Computed values

Compound  System  Method  Length of its H-Si bond to the surface (before the kick) [Å]  Bader charge of the kicked H (before the kick) [e]
H-covered Si(111) (one H on each first-layer Si) after incorporating 1.7 HF units per nm² of surface  recoil ejection of H from the surface, hydrogen at the very top of the slab, attached through 1 H–Si bond, recoiling perpendicularly outward, 0 K, 1.15 nm² cell  DFT (r2SCAN)  1.48  -0.62